Relaxed structures from a DFT study of HCOOH adsorbed on bare GaAs(110)

They can include metastable forms and reference structures, such as a clean host or a free molecule. Learned potentials proposed many of the starting structures, and made any amorphous part.

A slab (As30CGa30H2O2), relaxed in r2SCAN+rVV10 with the first 24 atoms held:
65
Lattice="11.9803 0 0 0 11.2952 0 0 0 25" pbc="T T F"
As 1.997 1.584 5
As 5.99 1.583 5.001
As 9.984 1.584 5
As 1.997 7.231 5
As 5.99 7.231 5
As 9.984 7.231 5
Ga 0 0.397 5.671
Ga 3.993 0.396 5.671
Ga 7.987 0.396 5.671
Ga 0 6.044 5.671
Ga 3.993 6.044 5.671
Ga 7.987 6.044 5.671
Ga 1.996 2.787 7.159
Ga 5.99 2.787 7.159
Ga 9.984 2.787 7.159
As 0 4.211 7.239
As 3.993 4.21 7.239
As 7.987 4.21 7.239
Ga 1.997 8.434 7.158
Ga 5.99 8.434 7.159
Ga 9.984 8.434 7.158
As 0 9.858 7.238
As 3.994 9.858 7.238
As 7.987 9.858 7.238
Ga 7.991 0.005 9.226
As 1.995 1.432 9.233
As 5.989 1.431 9.236
As 9.987 1.435 9.233
Ga 0.002 5.64 9.237
Ga 3.991 5.648 9.226
Ga 7.984 5.643 9.236
As 1.993 7.079 9.232
As 5.99 7.08 9.231
As 9.985 7.074 9.23
Ga 0.001 11.291 9.233
Ga 3.99 11.292 9.232
As 0.002 4.212 11.239
As 3.985 4.243 11.208
As 7.982 4.214 11.242
As 3.986 9.836 11.214
As 0.008 9.852 11.223
As 7.99 9.85 11.205
Ga 2.012 2.799 11.297
Ga 5.965 2.816 11.287
Ga 9.982 2.794 11.302
Ga 1.993 8.405 11.323
Ga 5.993 8.428 11.306
Ga 9.99 8.434 11.296
Ga 0.002 0.39 12.786
Ga 3.951 0.36 12.78
Ga 8.031 0.364 12.784
Ga 0.005 6.05 12.81
Ga 7.982 6.065 12.798
Ga 3.989 5.915 12.972
As 5.988 1.505 13.4
As 5.987 7.248 13.449
As 1.993 1.586 13.464
As 9.99 1.585 13.467
As 1.996 7.227 13.479
As 9.985 7.241 13.46
O 4.219 4.463 14.444
H 5.616 2.81 15.245
C 4.812 4.493 15.519
O 5.528 3.509 15.966
H 4.788 5.354 16.194

A slab (As30CGa30H2O2), relaxed in r2SCAN+rVV10 with the first 24 atoms held:
65
Lattice="11.9803 0 0 0 11.2952 0 0 0 25" pbc="T T F"
As 1.997 1.584 5
As 5.99 1.583 5.001
As 9.984 1.584 5
As 1.997 7.231 5
As 5.99 7.231 5
As 9.984 7.231 5
Ga 0 0.397 5.671
Ga 3.993 0.396 5.671
Ga 7.987 0.396 5.671
Ga 0 6.044 5.671
Ga 3.993 6.044 5.671
Ga 7.987 6.044 5.671
Ga 1.996 2.787 7.159
Ga 5.99 2.787 7.159
Ga 9.984 2.787 7.159
As 0 4.211 7.239
As 3.993 4.21 7.239
As 7.987 4.21 7.239
Ga 1.997 8.434 7.158
Ga 5.99 8.434 7.159
Ga 9.984 8.434 7.158
As 0 9.858 7.238
As 3.994 9.858 7.238
As 7.987 9.858 7.238
Ga 0.001 0.001 9.226
As 1.998 1.433 9.228
As 5.991 1.427 9.231
As 9.982 1.43 9.234
Ga 7.99 5.643 9.234
Ga 11.978 5.644 9.232
Ga 3.998 5.654 9.226
As 1.996 7.08 9.239
As 5.995 7.083 9.233
As 9.983 7.079 9.229
Ga 3.991 11.29 9.237
Ga 7.988 11.29 9.235
As 3.998 4.206 11.204
As 7.999 4.202 11.225
As 11.975 4.185 11.212
As 3.989 9.865 11.245
As 7.99 9.859 11.236
As 11.978 9.894 11.211
Ga 2.003 2.778 11.304
Ga 5.997 2.787 11.298
Ga 9.984 2.753 11.329
Ga 5.988 8.443 11.301
Ga 1.976 8.464 11.295
Ga 10.002 8.452 11.286
Ga 3.983 0.422 12.803
Ga 7.991 0.402 12.806
Ga 4.035 6.01 12.788
Ga 7.984 6.038 12.784
Ga 11.96 6.006 12.775
Ga 0.015 0.278 12.975
As 2.003 7.164 13.417
As 9.986 7.226 13.443
As 1.999 1.617 13.45
As 5.993 1.593 13.46
As 9.984 1.57 13.489
As 5.997 7.234 13.468
O 0.343 10.149 14.433
H 1.085 8.209 15.377
C 11.84 9.623 15.428
H 10.958 10.005 15.949
O 0.369 8.56 15.976

A slab (As30CGa30H2O2), relaxed in r2SCAN+rVV10 with the first 24 atoms held:
65
Lattice="11.9803 0 0 0 11.2952 0 0 0 25" pbc="T T F"
As 1.997 1.584 5
As 5.99 1.583 5.001
As 9.984 1.584 5
As 1.997 7.231 5
As 5.99 7.231 5
As 9.984 7.231 5
Ga 0 0.397 5.671
Ga 3.993 0.396 5.671
Ga 7.987 0.396 5.671
Ga 0 6.044 5.671
Ga 3.993 6.044 5.671
Ga 7.987 6.044 5.671
Ga 1.996 2.787 7.159
Ga 5.99 2.787 7.159
Ga 9.984 2.787 7.159
As 0 4.211 7.239
As 3.993 4.21 7.239
As 7.987 4.21 7.239
Ga 1.997 8.434 7.158
Ga 5.99 8.434 7.159
Ga 9.984 8.434 7.158
As 0 9.858 7.238
As 3.994 9.858 7.238
As 7.987 9.858 7.238
Ga 7.992 0.006 9.225
As 1.996 1.433 9.233
As 5.99 1.431 9.236
As 9.988 1.436 9.233
Ga 0.003 5.64 9.237
Ga 3.991 5.648 9.227
Ga 7.985 5.643 9.236
As 1.994 7.079 9.232
As 5.99 7.08 9.23
As 9.986 7.074 9.23
Ga 0.002 11.291 9.233
Ga 3.99 11.293 9.231
As 0.004 4.212 11.239
As 3.987 4.244 11.209
As 7.984 4.215 11.242
As 3.987 9.837 11.213
As 0.01 9.852 11.223
As 7.992 9.851 11.204
Ga 2.014 2.8 11.298
Ga 5.967 2.817 11.287
Ga 9.983 2.794 11.302
Ga 1.995 8.405 11.323
Ga 5.995 8.431 11.303
Ga 9.992 8.434 11.295
Ga 0.004 0.391 12.786
Ga 3.951 0.361 12.781
Ga 8.033 0.364 12.783
Ga 0.008 6.05 12.811
Ga 7.985 6.067 12.797
Ga 3.993 5.917 12.973
As 5.99 1.505 13.399
As 5.991 7.253 13.445
As 1.994 1.587 13.464
As 9.992 1.585 13.467
As 1.999 7.228 13.48
As 9.987 7.242 13.459
O 4.235 4.471 14.448
H 5.66 2.83 15.231
C 4.875 4.524 15.496
O 5.601 3.547 15.939
H 4.888 5.404 16.147

A slab (As30CGa30H2O2), relaxed in r2SCAN+rVV10 with the first 24 atoms held:
65
Lattice="11.9803 0 0 0 11.2952 0 0 0 25" pbc="T T F"
As 1.997 1.584 5
As 5.99 1.583 5.001
As 9.984 1.584 5
As 1.997 7.231 5
As 5.99 7.231 5
As 9.984 7.231 5
Ga 0 0.397 5.671
Ga 3.993 0.396 5.671
Ga 7.987 0.396 5.671
Ga 0 6.044 5.671
Ga 3.993 6.044 5.671
Ga 7.987 6.044 5.671
Ga 1.996 2.787 7.159
Ga 5.99 2.787 7.159
Ga 9.984 2.787 7.159
As 0 4.211 7.239
As 3.993 4.21 7.239
As 7.987 4.21 7.239
Ga 1.997 8.434 7.158
Ga 5.99 8.434 7.159
Ga 9.984 8.434 7.158
As 0 9.858 7.238
As 3.994 9.858 7.238
As 7.987 9.858 7.238
Ga 7.987 0.002 9.225
As 1.996 1.427 9.231
As 5.989 1.433 9.228
As 9.986 1.43 9.234
Ga 7.99 5.644 9.232
Ga 11.978 5.643 9.234
Ga 3.989 5.654 9.226
As 1.993 7.083 9.233
As 5.991 7.08 9.239
As 9.984 7.079 9.229
Ga -0.001 11.289 9.235
Ga 3.997 11.29 9.237
As 3.99 4.205 11.205
As 7.993 4.185 11.212
As 11.969 4.202 11.225
As 3.998 9.866 11.245
As 7.99 9.894 11.21
As 11.978 9.859 11.236
Ga 1.991 2.787 11.297
Ga 5.984 2.778 11.305
Ga 9.984 2.753 11.329
Ga 2 8.444 11.3
Ga 6.012 8.464 11.295
Ga 9.965 8.452 11.285
Ga 4.006 0.422 12.803
Ga 11.978 0.402 12.806
Ga 0.004 6.038 12.783
Ga 3.953 6.01 12.788
Ga 8.007 6.007 12.775
Ga 7.975 0.277 12.975
As 5.984 7.165 13.418
As 9.983 7.225 13.442
As 1.996 1.593 13.459
As 5.99 1.616 13.451
As 9.985 1.57 13.488
As 1.991 7.234 13.467
O 7.65 10.147 14.432
H 6.912 8.208 15.382
C 8.147 9.613 15.417
H 9.041 9.986 15.924
O 7.639 8.552 15.971
